Q: What does LDA give for trigonal LiRhTe2 (#164) (remark: doubtful: it includes the strain energy of another functional's geometry)?
A: The formation energy is -0.62 eV/atom.

Task: estimate the SevenNet-0 (machine-learned potential) result for Ta2CuPdAl2 (C2/m).
Answer: formation energy -0.39 eV/atom

Q: What does PET-OMAD-S (machine-learned potential) give for Zr2TiRh9 (P-3m1)?
A: The formation energy is -0.68 eV/atom.

Task: estimate the rMS-RPBEl result for orthorhombic AuOSeY (#67) (remark: doubtful: it includes the strain energy of another functional's geometry).
Answer: formation energy -1.85 eV/atom

Task: estimate the PET-MAD-S 1.6 (machine-learned potential) result for In2GaAlP4 (I-4).
Answer: formation energy -0.49 eV/atom

Task: estimate the LAK result for rhombohedral CP2Zn (#166).
Answer: formation energy 0.48 eV/atom

Q: What does r2SCAN+rVV10 give for rhombohedral Cu3KP2Rb2 (#166)?
A: The formation energy is -0.36 eV/atom.

Task: estimate the r2SCAN result for rhombohedral FeNaO3 (#167) (remark: not the ground state).
Answer: formation energy -1.32 eV/atom

Q: What does PBEsol give for La2PdIrAl4 (Amm2)?
A: The formation energy is -0.75 eV/atom.

Q: What does r2SCAN give for CsMgH2F (P4/mmm)?
A: The formation energy is -1.32 eV/atom.

Q: What does r2SCAN+rVV10 give for trigonal CSe2TaV (#156)?
A: The formation energy is -0.84 eV/atom.

Task: estimate the RPA@r2SCAN result for hexagonal Al2MnSi (#194).
Answer: formation energy -0.25 eV/atom

Task: estimate the PET-OMAD-S (machine-learned potential) result for cubic Ba3Cl3P (#221).
Answer: formation energy -2.03 eV/atom

Q: What does MACE-MPA-0+D3(BJ) (machine-learned potential) give for monoclinic Al2As2Ga2GeSe (#5)?
A: The formation energy is -0.30 eV/atom.

Q: What does HSE06 give for orthorhombic B2InMn2 (#65)?
A: The formation energy is 0.51 eV/atom.

Task: estimate the LDA result for tetragonal Cd4S5Sn (#139).
Answer: formation energy -0.72 eV/atom

Q: What does r2SCAN give for triclinic K2OSe5Sn2 (#1)?
A: The formation energy is -0.84 eV/atom.

Task: estimate the MACE-MPA-0 (machine-learned potential) result for orthorhombic MoNiRuW (#25).
Answer: formation energy 0.03 eV/atom

Task: estimate the PET-OMat-S (machine-learned potential) result for hexagonal Ir2Si3 (#194).
Answer: formation energy -0.54 eV/atom

Task: estimate the MACE-MPA-0 (machine-learned potential) result for MgGa2Zn2 (I4/mmm).
Answer: formation energy -0.03 eV/atom

Task: estimate the PET-OMAD-S (machine-learned potential) result for trigonal RbS2Y (#164).
Answer: formation energy -1.87 eV/atom

Q: What does SG4 give for trigonal Sb2Sc3Te (#164)?
A: The formation energy is -1.06 eV/atom.

Task: estimate the PBEsol result for MgAgPtZn (F-43m).
Answer: formation energy -0.44 eV/atom

Q: What does MS-PBEl give for NbPtGa (F-43m)?
A: The formation energy is -0.71 eV/atom.